Simulation summary

A free-standing 2.16 nm thick (0001) film of TaN (P-6m2) (15 atomic layers, both faces Ta-terminated) was studied in RPBE on rescaled r2SCAN geometries (remark: not checked against measurements), where its excess energy over the bulk crystal (0 K, surplus atoms referred to Ta metal) equals 0.187 eV/atom and its excess energy per nominal surface area (0 K, surplus atoms referred to Ta metal) equals 2.96 J/m². Within r2SCAN meta-GGA, a Ga atom (bonded to 4 O; 3.95 Å from the defect) at an O vacancy holding two H (charge 0; as two H on metals; the missing O was bonded to 3 In; nearest metals In at 2.0 Å, In at 2.2 Å, In at 2.3 Å, Ga at 3.0 Å and Zn at 3.1 Å) in amorphous In-Ga-Zn oxide (In:Ga:Zn = 4:2:3) (remark: such values missed their lab check; a learned potential made the glass) is found to have a quadrupole coupling C_Q of ⁷¹Ga of 21.9 MHz and a field-gradient asymmetry η of 0.34.